DFT results

Calculations on a Ga atom (neighbours O at 1.80, 1.85 and 1.87 Å; nearest metal Ga at 2.74 Å; 1.58 Å from the defect) at an O vacancy (charge +1; the missing O was bonded to 3 Ga and 1 Zn; nearest metals Ga at 1.6 Å, Ga at 1.9 Å, Zn at 2.6 Å, Ga at 2.8 Å and Ga at 3.6 Å) in amorphous GaZnO_x (Ga/Zn = 5/1) with r2SCAN (remark: not checked against measurements; a learned potential made the glass; this method's Ga and In couplings were 30 to 70% too small in two measured radicals; the isotropic part lacks core polarization; this form is never the stable one in HSE06) yield an isotropic average Tr(A)/3 of the ⁶⁹Ga hyperfine tensor of 665 MHz, a ⁶⁹Ga hyperfine tensor eigenvalue closest to zero of 607 MHz, a principal ⁶⁹Ga HFCC (middle in magnitude) of 617 MHz and a ⁶⁹Ga hyperfine principal value (largest in magnitude) of 770 MHz.